DFT-PBE gives ordered Ta0.5Nb0.5Ir [P4/mmm, no. 123] a mean density of states in a window of roughly ±0.2 eV centred on E_F of 0.774 states/eV per atom. DFT-PBEsol predicts that YTaAg3Ga3 [P-4m2, no. 115] (remark: doubtful) has a mean density of states in a window of roughly ±0.2 eV centred on E_F of 0.516 states/eV per atom. optB88-vdW predicts that Pt2Hg3Sn [R3m, no. 160] has a mean density of states in a window of roughly ±0.2 eV centred on E_F of 0.468 states/eV per atom. WC gives ordered Hf0.2Zr0.8N [I4/m, no. 87] (biaxial ε_∥ = +3.6%, (100) plane) a mean density of states in a window of roughly ±0.2 eV centred on E_F of 0.334 states/eV per atom. rev-vdW-DF2 gives GeSi2C2 [R3m, no. 160] (at a pressure of 0.5 GPa) a mean density of states in a window of roughly ±0.2 eV centred on E_F of 0.225 states/eV per atom. DFT-PBEsol gives HgGeO3 [R32, no. 155] (biaxially strained by -3% in the (0001) plane, cell otherwise fixed) (remark: doubtful) a mean density of states in a window of roughly ±0.2 eV centred on E_F of 0.024 states/eV per atom. DFT-PBE gives ZrMg3 [Pm-3m] a mean density of states in a window of roughly ±0.2 eV centred on E_F of 0.940 states/eV per atom and a ⟨v_F⟩ of 3.429 10⁵ m/s. DFT-PBEsol predicts that YNi2B2C [I4/mmm] (+3% biaxial strain in the (110) plane) has a mean density of states in a window of roughly ±0.2 eV centred on E_F of 0.488 states/eV per atom, an E_strain of 22.20 meV atom⁻¹ and a mean biaxial stress (tension positive) of 10.96 GPa. revPBE predicts that PdNi [P-3m1] (-3% biaxial strain in the (0001) plane) has a mean density of states in a window of roughly ±0.2 eV centred on E_F of 1.761 states/eV per atom, a ⟨v_F⟩ of 2.413 10⁵ m/s, an electron spin polarization in an energy window around E_F of -70.34 % and a maximum local spin moment of 0.830 μB. DFT-PBE predicts that LiCaCu4 [Cmmm, no. 65] (biaxial ε_∥ = +0.5%, (100) plane) has a mean density of states in a window of roughly ±0.2 eV centred on E_F of 0.395 states/eV per atom, an E_strain of 0.189 meV atom⁻¹ and a mean biaxial stress (tension positive) of 0.410 GPa. TPSS gives tetragonal Mo2B a mean density of states in a window of roughly ±0.2 eV centred on E_F of 0.701 states/eV per atom. SCAN gives NaRu3Si2 [P6/mmm, no. 191] a mean density of states in a window of roughly ±0.2 eV centred on E_F of 0.720 states/eV per atom, an electron spin polarization in an energy window around E_F of -23.91 % and a maximum local spin moment of 0.741 μB. DFT-PBE gives face-centered tetragonal In (biaxial ε_∥ = +2.4%, (001) plane) a mean density of states in a window of roughly ±0.2 eV centred on E_F of 0.483 states/eV per atom, a ⟨v_F⟩ of 13.90 10⁵ m/s and a mean biaxial stress (tension positive) of 0.949 GPa. AM05 predicts that GeSiCSn [Cm] (at 10 GPa) has a mean density of states in a window of roughly ±0.2 eV centred on E_F of 0.312 states/eV per atom. DFT-PBEsol predicts that a sheet of ZrTiSn2Te8 has a mean density of states in a window of roughly ±0.2 eV centred on E_F of 0.474 states/eV per atom. DFT (r2SCAN) predicts that NbC [P6_3/mmc, no. 194] (at a pressure of 10 GPa) has a mean density of states in a window of roughly ±0.2 eV centred on E_F of 0.432 states/eV per atom.